Calculated properties

formula	case	method	remark	change in adsorption energy from the clean surface (positive if weaker) [eV]
atomic hydrogen adsorbed on molybdenum (110) with C6H6 preadsorbed at 2.3 per nm²	surface cell area 1.75 nm²	rev-vdW-DF2	this method missed its lab check on clean surfaces; the clean surface's cell may differ in width	0.02
atomic O adsorbed on Ru(0001) precovered with 1.3 dmpd per nm²	1.59 nm² cell, dmpd: 2,4-dimethylpentadienyl	RPBE//rev-vdW-DF2	the same calculation in rev-vdW-DF2 missed its lab check on clean surfaces; the clean surface's cell may differ in width	0.03